DFT results

| Formula | Case | Method | Remark | Result |
|---|---|---|---|---|
| isolated neutral Li–V atom pair | lowest electronic state found, unrestricted calculation | scalar-relativistic Hartree-Fock | unlike r2SCAN's | N↑ − N↓ at 0.125 Å separation 4; N↑ − N↓ at 0.2 Å separation 0.00; N↑ − N↓ at 0.25 Å separation 0.00; N↑ − N↓ at 0.3 Å separation 0.00; N↑ − N↓ at 1 Å separation 4; N↑ − N↓ at 1.1 Å separation 4 |
| InAs (F-43m) with Se on 3.7% of the As sites (6.6×10²⁰ cm⁻³) | periodic array of neutral dopants, at the undoped r2SCAN+rVV10 lattice, no spin-orbit coupling | LAK on r2SCAN geometries | the same calculation in HSE06 missed its lab check | calculated doping-induced change in the separation of the host-like conduction and valence band edges -0.029 eV |
| Pca2_1 ZrO2:(Al,Gd) with 3.12% Al and 3.12% Gd on the cation sublattice and 1.56% charge-compensating V_O on the O sublattice | zero pressure, one Zr30AlGdO63 SQS | HSE06 | not checked against measurements | orientationally averaged ε∞ 4.58 |
| gaseous GaCl(NH2) | name: amidochlorogallium | binary-encounter-Bethe (BEB) theory on Hartree-Fock orbitals with an ωB97M-V threshold | not checked against measurements | total electron-impact ionization cross section at 70 eV 8.61 Å²; total electron-impact ionization cross section at 100 eV 8.37 Å²; total electron-impact ionization cross section at 200 eV 6.74 Å²; total electron-impact ionization cross section at 500 eV 4.12 Å²; total electron-impact ionization cross section at 1000 eV 2.58 Å² |
| reaction Al(N(CH3)2)2(iPr-amd)* → Al(N(CH3)2)2* + iPr-amd* on Al/Ni-terminated NiAl(110) | iPr-amd: N,N'-diisopropylacetamidinate | r2SCAN+rVV10//rev-vdW-DF2 | this method puts whole depositions too far uphill | energy change of the surface reaction, each species adsorbed on its own -0.13 eV |
| a-SiCN:H (21 at.% H, Si46N32C26H28) | one NO molecule, most stable site in a single supercell, center 2.16 Å from the nearest unperturbed host atom, shortest guest–host distance d(O–H) = 2.21 Å | PBE0-D3(BJ) on r2SCAN+rVV10 geometries | not checked against measurements; the glass is a bond-switching model; the search can miss sites where the gas takes an electron or reacts; for the intact gas, which may also react with the glass | binding energy of the dissolved species in the host (free gas as zero, negative if bound) 0.00 eV |
| gaseous Si(NMe2)2(OiPr)2 | - | PBE0-D3(BJ) | - | dipole moment 0.41 D; energy of the highest occupied molecular orbital -6.09 eV; calculated HOMO/LUMO gap, ΔEH-L 5.87 eV; zero-point vibrational correction 957.3 kJ/mol; entropy at 298 K and standard pressure 617 J/(mol K); harmonic IR peak position of the most intense band 1038 1/cm |
| gas-phase dissociation Ga(iPr) → Ga + iPr | - | r2SCAN-D4//ωB97X-D3(BJ) | not checked against measurements | bond strength (BDE, 0 K) 2.01 eV |
| wurtzite-structure ZnO with 4.17% cation-site occupancy by lanthanum and 2.08% charge-compensating metal-site vacancies | zero pressure, one Zn45La2O48 SQS | HSE06 | not checked against measurements | longitudinal wave velocity along the c axis at constant electric displacement 6.16 km/s |
| interstitial oxygen in amorphous indium zinc oxide (In:Zn = 2:1) | mean over sites, EF = E_CBM, vs. ½O2 | DD-PBE0 | a learned potential made the glass; not checked against measurements, and a related check on crystals missed | E_f (q = 0) 0.76 eV; E_f (q = -2) -0.91 eV |
| bare Mo(110) | dicarbonyl(methylcyclopentadienyl)(nitrosyl)molybdenum adsorbed on a full inhibitor layer of (dimethylamino)trimethylsilane (bound by SiMe3(NMe2) → SiC5H14N* + ½ H2; 2.0 per nm²), less one molecule per cell,, 1.54 nm² cell, gas at 10 Pa | transition-state theory on rev-vdW-DF2//r2SCAN+rVV10 | not checked against measurements; the adsorbed molecule has taken so much charge that it has all but reacted; with estimated vibrations | log10 θeq of the intact molecule at 250 °C, neglecting reactions 0.0 |
| low-density amorphous InGaZnO4 (5.24 g/cm³) | O atom (bonded to 2 Ga and 1 Zn; 2.82 Å from the defect) at an O vacancy (charge +2; the missing O was bonded to 2 Ga and 1 Zn; nearest metals Ga at 2.2 Å, Zn at 2.3 Å, Ga at 2.6 Å, Zn at 3.0 Å and Ga at 3.3 Å) | HSE06 on r2SCAN geometries | such values missed their lab check; a learned potential made the glass; the structure isn't a minimum in HSE06; includes a lasting rearrangement of the glass | ¹⁷O C_Q 5.75 MHz |